DFT results

| Crystal | Symmetry | Theory | Result |
|---|---|---|---|
| monoclinic Sc₃La₂Si₄ | P2₁/c | r2SCAN | mean Bader basin volume (La) 23.1 Å³; mean Bader basin volume (Sc) 12.5 Å³; mean Bader basin volume (Si) 29.0 Å³ |
| CuSnH2F8 | P-1 | r2SCAN+rVV10 | computed least direct gap 1.75 eV; computed band gap with spin-orbit coupling 1.69 eV |
| Hf4ZnIn2 | Cmmm | r2SCAN | unscreened plasma energy of free electrons 3.64 eV; least unscreened plasma energy over polarisations 1.93 eV; lowest plasmon 14.90 eV; sunlight absorbed by an opaque piece 42 %; daylight through a 10 nm film 17 %; width of hyperbolic range 0.00 eV |
| NaCl-type BiDy | - | r2SCAN+rVV10 | absorption of a small sphere in water (400 to 700 nm) 12 μm²/μm³; absorption of a small sphere in water (700 to 1350 nm) 4.4 μm²/μm³ |
| rhombohedral FeMn₃Te₆ | R3 | r2SCAN | states at the Fermi level per eV per atom of its element (Mn 3d) 0.16; states at the Fermi level per eV per atom of its element (Fe 3d) 0.69; states at the Fermi level per eV per atom of its element (Te 5s) 0.011; states at the Fermi level per eV per atom of its element (Te 5p) 0.40 |
| monoclinic PbP₇ | P2₁/c | r2SCAN | electron mass (at 6° from a) 0.40 m_e; electron mass (along b) 1.1 m_e; electron mass (at 6° from the normal to the ab plane) 1.3 m_e |
| orthorhombic Ag₂SbTe | Amm2 | r2SCAN | resistivity times mean free path along worst axis 37.8 ×10⁻¹⁶ Ω m² |
| tetragonal ZnLaSbO | P4/nmm | r2SCAN | gap slope with pressure -11.8 meV/GPa; computed gap slope with log volume 0.76 eV; computed least direct gap slope with log volume 0.76 eV; hydrostatic bulk modulus 64.0 GPa |
| monoclinic HfNa₂KF₈ | P2/m | HSE06 | computed band gap 4.23 eV |
| TiMn4Sn | F-43m | r2SCAN | quadrupole coupling size (Mn) 40.9 MHz; highest NQR line (Mn) 11.7 MHz; field gradient Vzz (Sn) -1.90 ×10²¹ V/m²; field gradient's asymmetry (Sn) 0.00 |
| K4RuO5 | C2 | r2SCAN | distance to the next valence band of its spin 0.00 eV |
| CaY4Zn5 | P4/mmm | r2SCAN | interband ε2 (0.5 eV) 32; interband ε2 (0.75 eV) 21; interband ε2 (1 eV) 20; interband ε2 (1.25 eV) 17; interband ε2 (1.5 eV) 17; interband ε2 (2 eV) 16 |